First-principles data

We ran r²SCAN+rVV10 on CsCeCl5 [C2/c] and found that its electron density of states mass is 46 m_e, its effective density of conduction states at 300 K is 7.8e+21 per cm³, its distance to the next conduction band is 0.00 eV, its hole mass is 5.1 m_e, its hole density of states mass is 6.5 m_e and its effective density of valence states at 300 K is 4.1e+20 per cm³.
When BaBi15Ti12O48 [P1] is calculated with r²SCAN, the electron density of states mass is 5.0 m_e, the effective density of conduction states at 300 K is 2.8e+20 per cm³, the distance to the next conduction band of its spin is 2.34 eV, the hole mass is 3.0 m_e, the hole density of states mass is 2.9 m_e and the effective density of valence states at 300 K is 1.2e+20 per cm³.
We ran r²SCAN on Ba8Bi4Zr3O24 [I4/mmm] and found that its electron density of states mass is 0.60 m_e, its effective density of conduction states at 300 K is 1.2e+19 per cm³, its distance to the next conduction band is 0.49 eV, its hole mass is 2.6 m_e, its hole density of states mass is 5.2 m_e and its effective density of valence states at 300 K is 2.9e+20 per cm³.
We ran r²SCAN on U3O8(OH)2 [P-1] and found that its electron density of states mass is 17 m_e, its effective density of conduction states at 300 K is 1.8e+21 per cm³, its distance to the next conduction band is 0.00 eV, its hole mass is 4.7 m_e, its hole density of states mass is 4.5 m_e and its effective density of valence states at 300 K is 2.4e+20 per cm³.
We ran r²SCAN+rVV10 on C11H17N5O5 [C2] and found that its electron density of states mass is 9.5 m_e, its effective density of conduction states at 300 K is 7.3e+20 per cm³, its distance to the next conduction band is 0.12 eV, its hole mass is 8.1 m_e, its hole density of states mass is 6.9 m_e and its effective density of valence states at 300 K is 4.6e+20 per cm³.
We ran r²SCAN+rVV10 on Ta4OTe9I4 [C2/c] and found that its electron density of states mass is 3.2 m_e, its effective density of conduction states at 300 K is 1.4e+20 per cm³, its distance to the next conduction band is 0.00 eV, its hole mass is 1.6 m_e, its hole density of states mass is 3.7 m_e and its effective density of valence states at 300 K is 1.8e+20 per cm³.
When BaAuScTe3 [P21/m] is calculated with r²SCAN+rVV10, the electron density of states mass is 0.55 m_e, the effective density of conduction states at 300 K is 1e+19 per cm³, the distance to the next conduction band is 0.23 eV, the hole mass is 0.37 m_e, the hole density of states mass is 0.51 m_e and the effective density of valence states at 300 K is 9.2e+18 per cm³.
When sodium peroxydisulfate [P-1] is calculated with r²SCAN, the electron density of states mass is 15 m_e, the effective density of conduction states at 300 K is 1.4e+21 per cm³, the distance to the next conduction band is 1.83 eV, the hole mass is 12 m_e, the hole density of states mass is 15 m_e and the effective density of valence states at 300 K is 1.5e+21 per cm³.
We ran r²SCAN on double perovskite Ba2ScNbO6 and found that its electron density of states mass is 3.1 m_e, its effective density of conduction states at 300 K is 1.4e+20 per cm³, its distance to the next conduction band is 0.00 eV, its hole mass is 2.1 m_e, its hole density of states mass is 7.0 m_e and its effective density of valence states at 300 K is 4.6e+20 per cm³.
We ran r²SCAN+rVV10 on LiNpBr5 [C2/c] and found that its electron density of states mass is 12 m_e, its effective density of conduction states at 300 K is 1.1e+21 per cm³, its distance to the next conduction band of its spin is 0.01 eV, its hole mass is 15 m_e, its hole density of states mass is 7.9 m_e and its effective density of valence states at 300 K is 5.6e+20 per cm³.
When MgGaAlTe2Se2 [P1] is calculated with r²SCAN+rVV10, the electron density of states mass is 0.44 m_e, the effective density of conduction states at 300 K is 7.2e+18 per cm³, the distance to the next conduction band is 0.59 eV, the hole mass is 1.0 m_e, the hole density of states mass is 2.3 m_e and the effective density of valence states at 300 K is 9e+19 per cm³.
We ran r²SCAN+rVV10 on CsAuSiSe3 [C2/m] and found that its electron density of states mass is 0.76 m_e, its effective density of conduction states at 300 K is 1.7e+19 per cm³, its distance to the next conduction band is 0.19 eV, its hole mass is 0.95 m_e, its hole density of states mass is 0.97 m_e and its effective density of valence states at 300 K is 2.4e+19 per cm³.